Simulation summary

Hf0.5Zr0.5O2:(Y,W) in the polar Pca2₁ phase, on 12.5% and 6.25% of cation sites respectively (stress-free, single Hf13Zr13Y4W2O64 special quasirandom structure, collective polarization reversal through the nonpolar tetragonal intermediate) was studied in r²SCAN+rVV10, where its mean anion displacement between the two polarization states, relative to the cations equals 0.539 angstrom and its path-averaged effective charge of an anion equals -1.95 e.

Within r²SCAN+rVV10, the polar Pca2₁ phase of Hf0.5Zr0.5O2 with 6.25 cat.% Eu and compensating vacancies on 1.56% of O sites (stress-free, single Hf15Zr15Eu2O63 special quasirandom structure, collective polarization reversal through the nonpolar tetragonal intermediate) (remark: the tetragonal structure is distorted) is found to have a mean anion displacement between the two polarization states, relative to the cations of 0.534 angstrom and a path-averaged effective charge of an anion of -1.96 e.

wurtzite GaN co-doped with Be (25% of cation sites) and Ge (25% of cation sites) (0 GPa, one Ga24Be12Ge12N48 quasirandom supercell, spatially uniform +P to −P switching through P6_3/mmc) was studied in r²SCAN+rVV10, where its mean anion displacement between the two polarization states, relative to the cations equals 1.240 angstrom and its path-averaged effective charge of an anion equals -2.96 e.

Within r²SCAN+rVV10, polar orthorhombic (Pca21) ZrO2 ((101) film at -1% biaxial strain, uniform polarization reversal through the tetragonal structure) is found to have a mean anion displacement between the two polarization states, relative to the cations of 0.594 angstrom and a path-averaged effective charge of an anion of -1.98 e.

the polar Pca2₁ phase of Hf0.5Zr0.5O2 with 3.12 cat.% Ba and compensating vacancies on 1.56% of O sites ((111) film, +3% biaxial strain, Zr16Hf15BaO63 SQS cell, homogeneous polarization switching with polar and spacer layers interchanged) was studied in r²SCAN+rVV10, where its mean anion displacement between the two polarization states, relative to the cations equals 0.465 angstrom and its path-averaged effective charge of an anion equals -1.94 e.

Within r²SCAN+rVV10, wurtzite GaN co-doped with Mg (8.33% of cation sites) and Si (8.33% of cation sites) (biaxially strained (+2%) (0001) film, single Ga40Mg4Si4N48 SQS, coherent polarization reversal through the layered hexagonal phase) is found to have a mean anion displacement between the two polarization states, relative to the cations of 1.205 angstrom and a path-averaged effective charge of an anion of -3.05 e.

Within r²SCAN+rVV10, wurtzite GaN co-doped with Li (12.5% of cation sites) and Si (25% of cation sites) (0 GPa, one Ga30Si12Li6N48 quasirandom supercell, spatially uniform +P to −P switching through P6_3/mmc) is found to have a mean anion displacement between the two polarization states, relative to the cations of 1.250 angstrom and a path-averaged effective charge of an anion of -2.98 e.

the polar Pca2₁ phase of ZrO2 with 6.25 cat.% Lu and compensating vacancies on 1.56% of O sites ((001) epitaxial film, biaxial strain of 0%, alloy modelled by one Zr30Lu2O63 SQS, spatially uniform switching by oxygen transit through the metal planes, via Pbcm) was studied in r²SCAN+rVV10, where its mean anion displacement between the two polarization states, relative to the cations equals 0.714 angstrom and its path-averaged effective charge of an anion equals -2.01 e.